First-principles data

[r2SCAN with HSE06 band edges] film of La3Si on amorphous ZrO2 (remark: a learned potential made the glass; doubtful): hole barrier = 4.35 eV
[r2SCAN+rVV10] PtSi(011)/Ba3V2O8(0001) interface (remark: this method failed a lab check: work of separation): work of separation = 0.850 J/m²
[r2SCAN+rVV10] Al(110)/V3Si(110) interface, fit 4: work of separation = 4.46 J/m², shortest distance across = 2.51 Å, contact potential = 0.0851 eV
[r2SCAN+rVV10] Fm-3m Ag(111) on F-43m ZnS(110), fit 3 (remark: this method failed a lab check: work of separation): work of separation = 0.790 J/m²